| Crystal | Space group | Method | ΔE_mix vs. P-4m2 CuIn3P2S2 and P-4m2 CuGa3P2S2 [meV/atom] |
|---|---|---|---|
| Cu2In3Ga3P4S4 | I222 | SOGGA11 | 0.925 |